Simulation summary

| compound | case | theory | remark | adsorption energy with surface reaction, referenced to the gas-phase molecule (exothermic negative) [eV] |
|---|---|---|---|---|
| (H3Si)3N adsorbed on pristine GaN(10-10) | coverage 1.01 per nm², reacted: split into Si3NH7 (on N) and 2 × H (on Ga), 2 Si-H bonds opened | rev-vdW-DF2//r2SCAN+rVV10 | not checked against measurements; other products may be lower | -4.81 |
| SiMe3(NHSiMe3) adsorbed on bare wurtzite ZnO(10-10) | coverage 0.54 per nm², reacted: split into Si2C5H16N (on O and Zn) and CH3 (on Zn), 1 Si-C bond opened | r2SCAN+rVV10 | not checked against measurements; other products may be lower | -2.61 |
| GeH4 adsorbed on bare β-Si3N4(0001) | coverage 0.67 per nm², reacted: split into GeH3 (on N and Si) and H (on Si), 1 Ge-H bond opened | r2SCAN+rVV10 | not checked against measurements; the surface is metastable, as it has a lower form; other products may be lower | -3.44 |
| SiMeCl3 adsorbed on bare monoclinic HfO2(-111) | coverage 0.76 per nm², reacted: split into SiCH3Cl2 (on Hf and O) and Cl (on Hf), 1 Si-Cl bond opened | ωB97M-V//r2SCAN+rVV10 | not checked against measurements; other products may be lower | -3.19 |